* cristobalite-like germanium diselenide (I-42d), substitutional molybdenum impurity at the germanium site: DD-RSH-CAM ZPL energy for hole capture by the -1 charge state 1.91 eV, reorganization energy for hole capture by the q = -1 defect 0.50 eV, mean energy of the phonons coupled to hole capture by a centre of charge -1 20 meV, lower-bound Huang-Rhys factor for capture of a hole by the defect with charge -1 25.0, classical activation barrier to radiationless hole capture at a centre of charge -1 1.01 eV, luminescence band maximum for radiative capture of a hole by the defect with charge -1 1.41 eV
* tungsten trioxide (P2_1/c), interstitial magnesium: HSE06 shortest Mg–O bond length, q = +2 2.15 Å, shortest Mg–O bond length, q = +1 2.11 Å
* C substituting for one Al atom in the top layer of Al/Ni-terminated NiAl(110), carbon relaxes away from the ideal site: r2SCAN+rVV10 on rescaled rev-vdW-DF2 geometries (remark: the same calculation in rev-vdW-DF2 missed its lab check on pure metals; reference state: metastable, as a structure with a displaced host atom lies lower) impurity segregation energy, E(this site) − E(same site type 4.2 Å deep) -0.83 eV
* hydroxylated monoclinic HfO2(-111), with 2.3 terminal OH and 2.3 bridging OH per nm², band of the O-H stretch of hydrogen-bonded OH bonded to two Hf and Mo (one mode per cell) at the reacting site after the step Mo(CO)6 → Mo(CO)5* + CO, 1.3 nm² cell: GGA-PBEsol (remark: not checked against measurements; the product may have lower forms; rough, from few k-points) in-plane infrared intensity Ix + Iy per cell 3300 km/mol